Simulation summary

Task: estimate the HSE06 hybrid DFT result for a neutral Ru vacancy (VRu) in cubic RuIr7 [#225] (32-atom cell).
Answer: DOS near EF (about ±0.4 eV) 0.700 states/eV per atom

Task: estimate the r2SCAN meta-GGA result for tetragonal FeRhNi2 [#139].
Answer: DOS near EF (about ±0.4 eV) 0.587 states/eV per atom, spin polarization near EF -41.59 % and largest local spin magnetic moment μ_spin 3.241 μ_B

Q: What does DFT (PBEsol) give for a neutral Cu vacancy (VCu) (site 1 of 2) in tetragonal TaRhCu2 [#119] (36-atom cell)?
A: The DOS near EF (about ±0.4 eV) is 0.517 states/eV per atom.

Q: What does mBEEF give for neutral H at an interstitial site (H_i) in hexagonal Ti2PBi [#194] (32-atom cell)?
A: The DOS near EF (about ±0.4 eV) is 0.463 states/eV per atom.

Q: What does r2SCAN meta-GGA give for a neutral Nb vacancy (site 3 of 4) in Nb7Mo [P4/mmm] (32-atom cell)?
A: The DOS near EF (about ±0.4 eV) is 1.174 states/eV per atom.

Q: What does OFR2 give for a Si dopant on an Al site (SiAl) (site 4 of 7) in monoclinic Ru2Pt5AgAl7 [#8] (1 in 21) (remark: doubtful: the cells may differ in a second way, such as a distortion that only some of them made, so their differences needn't come from the stated change)?
A: The DOS near EF (about ±0.4 eV) is 0.512 states/eV per atom.

Q: What does BEEF-vdW give for a Mo dopant on a W site (MoW) in tetragonal WNi4 [#87] (25% Mo)?
A: The DOS near EF (about ±0.4 eV) is 1.002 states/eV per atom.

Q: What does WC give for triclinic FeCoPt6Cu8 [#2]?
A: The DOS near EF (about ±0.4 eV) is 0.646 states/eV per atom, the spin polarization near EF is -36.91 % and the largest local spin magnetic moment μ_spin is 2.924 μ_B.

Q: What does r2SCAN meta-GGA give for a neutral Ru vacancy (next to 3 Hf and 5 Sc) in Sc2HfRu3 [P-3m1] (36-atom cell)?
A: The DOS near EF (about ±0.4 eV) is 0.583 states/eV per atom.

Task: estimate the WC result for monoclinic Sr2AgB2S6 [#12].
Answer: DOS near EF (about ±0.4 eV) 0.137 states/eV per atom

Task: estimate the TPSS result for rhombohedral HfTaC2 [#166].
Answer: DOS near EF (about ±0.4 eV) 0.269 states/eV per atom

Q: What does BEEF-vdW give for a substitutional Ta atom (TaCo) in hcp cobalt (1 in 36)?
A: The DOS near EF (about ±0.4 eV) is 0.945 states/eV per atom, the spin polarization near EF is -58.64 %, the net magnetic moment of the simulation cell (spin only) is 52.73 μ_B and the largest local spin magnetic moment μ_spin is 1.654 μ_B.